First-principles data

According to ωB97M-V/C-PCM//B3LYP-D4, the aqueous cleavage of the Si-H bond of Si(BH3⁻)(SiH3)(OH)-H (a cluster model of silicon with boron) by HF (3 further explicit waters, etchant at 1 mol/L, associative path) (remark: this method missed its lab check; the change with temperature is unreliable) has a log10 of the per-bond transition state theory rate in s⁻¹ at 80 °C in 1 M etchant of -6.7.

According to HSE06 on r2SCAN geometries, an O atom (bonded to 3 Ga at 1.88 to 1.91 Å) in amorphous 2:2:1 indium-gallium-zinc oxide (defect-free, quenched sample 1) (remark: such values missed their lab check; a learned potential made the glass) has a ¹⁷O quadrupolar coupling constant C_Q of 5.99 MHz.

According to G0W0@r2SCAN + r2SCAN relaxation energies, the point defect Cl_i in monoclinic tetraboron carbide (Cm, no. 8) (remark: a lower state may be missing; the host's gap may be too narrow; not converged with the cell's size; not checked against measurements) has a trap level E_t − E_v (2-/3-) of 3.14 eV.

According to r²SCAN, an O atom (bonded to 2 In and 2 Zn; 3.21 Å from the defect) at interstitial H (charge +1; as a hydroxyl; nearest metals Ga at 2.4 Å, In at 2.5 Å, Zn at 2.6 Å, In at 2.6 Å and Zn at 3.0 Å) in amorphous In-Ga-Zn oxide (In:Ga:Zn = 2:1:1) (remark: such values missed their lab check; a learned potential made the glass) has a ¹⁷O quadrupolar coupling constant C_Q of -1.04 MHz and a η_Q of 0.87.

According to r2SCAN+rVV10, the reaction SiH4(g) → SiH3* + H* (dissociative adsorption; SiH3 goes to the Sn atom and H to the Si atom) at the two atoms of one dimer (bare Si and bare Sn) on bare Si(001)-2×1 surface (2.36 nm² cell) has a length of the newly formed Si-Sn bond in the product of 2.57 Å and a length of the newly formed H-Si bond in the product of 1.49 Å.

At the HSE06 ΔSCF on r2SCAN+rVV10 geometries level, a surface Zn atom (bonded to 3 O, and to N of the adsorbate; 1.6 Å below the adsorbate-free surface's top heavy atom) beside reacted SiH(NMe2)3 (split into C6H18N3Si (on O and Zn) and H (on Ga)) on clean amorphous InGaZnO4 (coverage 0.86 per nm²) (remark: its lab check passed, but had no case like this; one small patch, and a learned potential made the glass; other products may be lower) shows a zinc 2p3/2 core-electron binding energy shift (ΔCEBE) from the same level in the substrate of 0.09 eV.

At the r2SCAN+rVV10 with HSE06 band edges level, the point defect Ge_Se in rhombohedral indium(II) selenide (on the 3a site with 3 In neighbours at a mean 2.65 Å, in the growth that favours it most, with chemical potentials relative to the elements of 0 eV for Ge and -1.31 eV for Se) (remark: not checked against measurements) shows a defect formation energy of the -1 charge state for E_F at the valence band edge of 2.27 eV, a defect formation energy of the -2 charge state for E_F at the valence band edge of 3.37 eV and a midgap formation energy of 1.69 eV.

At the r2SCAN + Landauer transport level, the Σ3 (112)[1-10] symmetric tilt grain boundary in fcc Ag (remark: this method missed its lab check; a lower structure may exist) shows an area-normalized resistance of 0.0929 fΩ m², an electron reflection coefficient R (mean) of 7.46 % and a G/A (Landauer) of 0.8032 ×10¹⁵ S/m².

At the CCSD(T)//ωB97X-D3(BJ) level, the gas-phase dissociative electron attachment e⁻ + SbBr3 → SbBr2 + Br⁻ (remark: not checked against measurements) shows a 0 K thermochemical threshold energy of -0.55 eV.

According to r2SCAN+rVV10, the band of the O-C stretch of CH3 bonded to O (the lower in wavenumber of 2 such; 2 modes per cell) at the reacting site after the step O-H* + Hf(OMe)4 → O-Hf(OMe)3* + MeOH on hydroxylated (-111)-oriented monoclinic HfO2 surface with 2.3 × 10¹⁴ terminal and 2.3 × 10¹⁴ bridging OH per cm² (1.3 nm² cell) (remark: such values missed their lab check in r2SCAN+rVV10; the product may have lower forms) has a harmonic freq. (intensity-weighted avg.) of 1047 cm⁻¹ and a harmonic frequency with H replaced by D of 1030 cm⁻¹.

According to r2SCAN+rVV10//rev-vdW-DF2, the AlH(CH3)I* → AlHI* + CH3* reaction on aluminum-terminated γ-TiAl(110) (remark: the same calculation in rev-vdW-DF2 missed its lab check; the slab's lower magnetic state isn't used; the top lies below the separated reactants or products) has an activation energy from the adsorbed reactant of 0.40 eV and an energy of the activated complex relative to the reactant in the gas phase of -1.70 eV.

At the DD-PBE0 on HSE06 geometries level, Zr on Si's site next to a vacancy of O in alpha-quartz SiO2 (P3221) (charge +1, spin 1/2, about C1 symmetry, nucleus: O with 2 Si at 1.60 to 1.61 Å, 3.83 Å from the atom with the most spin) (remark: this charge is never the stable one) shows a ¹⁷O hyperfine coupling (A_xx + A_yy + A_zz)/3 of -2.75 MHz, a ¹⁷O anisotropic hfi parameter (A∥ − a)/2 of -0.61 MHz, a ¹⁷O nuclear quadrupole coupling e²Qq/h of -5.43 MHz and a local spin population from Voronoi analysis of 0.003 electrons.

At the r2SCAN + Landauer transport level, Co at the (11-24)[1-100] symmetric tilt grain boundary in hcp Ru (substituting for Ru, 1.55 solute atoms per nm²) (remark: this method missed its lab check on pure metals' clean boundaries; what a magnetic solute adds depends strongly on the functional; the functionals differ on the solute's moment; may not be converged) shows a RA_↑ of 1.51 fΩ m² and a specific resistance, ↓ spin channel only of 1.53 fΩ m².

At the ωB97M-V//PBE0-D3(BJ) level, gaseous ScCl2 shows a ground-spin-state multiplicity of 2.

At the PBEsol ΔSCF on r2SCAN+rVV10 geometries level, a surface Si atom (bonded to H and 2 Si, and to N of the adsorbate; 0.1 Å above the adsorbate-free surface's top heavy atom) beside reacted Sn(NMe2)4 (split into C6H18N3Sn (on Si) and C2H6N (on Si)) on H-terminated Si(100)-(2×1) (one H per dimer atom) (coverage 0.85 per nm²) (remark: its lab check passed, but had no case like this; other products may be lower) shows a Si 2p3/2 core-electron binding energy (CEBE) from the adsorbate-free substrate's vacuum level on a scale anchored to one measured line of 104.45 eV and a silicon 2p3/2 core-electron binding energy shift (ΔCEBE) from the same level in the substrate of 0.46 eV.

At the r2SCAN-D4//ωB97X-D3(BJ) level, the homogeneous gas reaction in which SiCl4 and AlH(CH3)2 swap ligands to yield SiHCl3 and Al(CH3)2Cl (remark: not checked against measurements) shows an enthalpy of the singlet transition state for step 1 of 2 relative to the separated reactants at 298 K of -4.0 kJ/mol.

At the RPBE//r2SCAN+rVV10 level, the reaction SiHCl3(g) → SiHCl2* + Cl* (dissociative adsorption; SiHCl2 goes to the C atom and Cl to the Si atom) at an atom of a step's edge and a top atom bonded to it (bare Si and bare C) on otherwise H-terminated 4H-SiC(000-1) with bilayer steps (2.62 nm² cell) (remark: not checked against measurements) shows an energy of adsorption before reaction, with negative values for bound states of 0.23 eV and a reaction energy from separated reactants to product of -2.07 eV.

According to r2SCAN ΔSCF on HSE06 geometries, a Si atom (bonded to 1 H at 1.45 Å and 3 O at 1.62 to 1.66 Å; bonded to the added H; 1.5 Å into the amorphous SiO2 from the interface) at an O vacancy with added 2 H (charge 0; 0.3 Å into the amorphous SiO2 from the interface) in a stack of amorphous SiO2 with a monoclinic HfO2(001) overlayer (remark: atoms' shifts narrowly missed their lab check; one small model of the interface; atoms move off their sites; the frozen core made Si's shifts 12% too large in test molecules) has a Si 2p core-level shift (CLS) referenced to the same atom in the defect-free cell of -0.48 eV.

At the PBEsol on r2SCAN geometries level, Sn_In at the (10-10) IDB* inversion domain boundary in hexagonal indium mononitride (P63mc, no. 186) (charge +1) (remark: not checked against measurements) shows a segregation energy at the site closest to the fault plane (negative = bound) of 0.030 eV and a minimum segregation energy among sites near the fault, negative if attractive of -0.089 eV.

According to HSE06 on r2SCAN+rVV10 geometries, non-polar orthorhombic (Pbcn) HfO2 with Zr on 50% of the cation sites (stress-free, one quasi-random Hf16Zr16O64 cell) has a calculated bandgap energy (counting any defect levels) of 6.3 eV.

At the rev-vdW-DF2//r2SCAN+rVV10 level, the reaction InH2* + F* + H2(g) → InH3* + HF(g) at a top In atom (originally bonded to 3 O and 3 F) on fluorinated (111) surface of cubic bixbyite In2O3, 3.4 F atoms/nm² (1.78 nm² cell) (remark: not checked against measurements; a state may be metastable) shows a reaction energy of ligand uptake of 1.45 eV.

According to ωB97M-V//ωB97X-D3(BJ), electron-impact ion-pair formation from gas-phase OsO3F2 giving OsO3F⁺ and F⁻ (remark: not checked against measurements) has a 0 K thermochemical threshold energy of 9.26 eV.

At the ωB97M-V//r2SCAN+rVV10 level, the reaction Al* + 3 F* + 2 Al(CH3)3(g) → Al vacancy + 3 AlF(CH3)2(g) at a top Al atom (originally bonded to 5 F) on glassy AlF3 (1.39 nm² cell) (remark: r2SCAN+rVV10 missed its lab check on which materials etch; one site of one small amorphous model) shows an overall reaction energy, normalized per atom removed of 3.64 eV.

According to PBEsol + non-self-consistent spin-orbit coupling on rescaled r2SCAN geometries, a freestanding NW (wire axis ∥ [111], D = 0.99 nm) of cubic gold (Fm-3m, no. 225) (31 atoms per repeat) has an electronic density of states at the Fermi energy, N(E_F) of 0.462 states/(eV atom).

At the r2SCAN+rVV10 level, Hf(Zr) substitutional point defect at the 180° domain wall with (010) wall plane in FE orthorhombic Pca2_1 Hf0.5Zr0.5O2 (with the tetragonal pattern reversed and the polar layers in register, which is locally Pbca, cations ordered in planes that alternate along c, charge 0, defect at (0.5, 0, 0.5) of the non-polar parent's cell, one defect per 53 Å² of wall) shows a min. Hf bond length (most stable DW site) of 2.03 Å, a net atomic charge of Hf from Bader analysis, most stable site at the DW of 2.73 e, a distance from Hf to its nearest bonded neighbour in the preferred domain of 2.03 Å and a net atomic charge of Hf from Bader analysis, preferred domain of 2.73 e.

At the scalar-relativistic MP2 level, the Mg + Cs system (two neutral atoms in free space) (lowest electronic state found, relative to the separate atoms) (remark: not checked against measurements) shows an interaction energy at a separation of 1.8 Å of 10.93 eV, an interaction energy at a separation of 2 Å of 6.575 eV, an interaction energy at a separation of 2.2 Å of 4.207 eV, an interaction energy at a separation of 2.4 Å of 2.813 eV, an interaction energy at a separation of 2.6 Å of 1.936 eV and an interaction energy at a separation of 2.8 Å of 1.267 eV.

At the r2SCAN-D4//ωB97X-D3(BJ) level, the gas-phase electron-impact dissociative ionization As(NH2)2 + e⁻ → NH2⁺ + As(NH2) + 2e⁻ (remark: not checked against measurements; a ground state's spin is unsure) shows a 0 K thermochemical threshold energy of 13.80 eV.

At the harmonic transition-state theory on RPBE//rev-vdW-DF2 level, the reaction Al(N(CH3)2)I2* → Al(N(CH3)2)I* + I* on Al-terminated Al3Ti(110) shows a decadic logarithm of the forward rate coefficient in s⁻¹ at 200 °C of 11.9, a decadic logarithm of the forward rate coefficient in s⁻¹ at 300 °C of 12.0, a decadic logarithm of the forward rate coefficient in s⁻¹ at 400 °C of 12.1, a lg(k_rev/s⁻¹) at 300 °C, site-normalised, unit coverages of 10.4 and a base-10 logarithm of the reactive sticking coefficient at 300 °C of 0.0.

At the HISS level, interstitial H in amorphous In-Ga-Zn oxide (In:Ga:Zn = 10:1:1) (177-atom sample no. 7, Fermi level at the conduction band minimum, against ½H2) (remark: a learned potential made the glass; not checked against measurements) shows a lowest defect formation energy over all sites, charge state +1 of -1.05 eV and a minimum formation energy across sites in the -1 charge state, excluding non-hydride configurations at -1 of -0.12 eV.

At the r²SCAN level, a Zn atom (neighbours O at 1.93, 2.01, 2.03, 2.11 and 2.38 Å; H at 1.89 Å; nearest metal Zn at 2.76 Å; 1.89 Å from the defect) at interstitial H (charge 0; as H on metal; nearest metals Zn at 1.8 Å, Zn at 1.9 Å, Zn at 2.4 Å, In at 2.6 Å and In at 2.9 Å) in amorphous In-Zn mixed oxide with a molar In-to-Zn ratio of 2:1 (remark: a learned potential made the glass; the structure isn't a minimum in HSE06; the isotropic part lacks core polarization; this form is never the stable one in HSE06) shows an A_iso(⁶⁷Zn) of -32.5 MHz, a principal value of A(⁶⁷Zn) with the smallest magnitude of -22.0 MHz, an intermediate-magnitude principal value of the ⁶⁷Zn hyperfine tensor of -31.4 MHz and a ⁶⁷Zn hyperfine coupling A_zz (largest-magnitude principal value) of -44.0 MHz.

At the r²SCAN level, hexagonal LaRhSn (P-62m, no. 189) (r2SCAN structure) shows a Fermi velocity averaged over the Fermi surface of 3.16 ×10⁵ m/s.

At the r2SCAN+rVV10 level, pseudomorphic Hf on TiN(111), with a full layer of O in the places of the next N (1 monolayer) (remark: an idealized termination) shows a WF of 4.26 eV, a nearest-neighbour distance between first-layer atoms and substrate O atoms of 2.00 Å, a Bader charge per atom in the first layer of 0.48 e, an unsigned Hirshfeld spin moment per atom in the outermost layer of 0.91 μ_B and a top-layer d-band center, ε_d − E_F of 1.60 eV.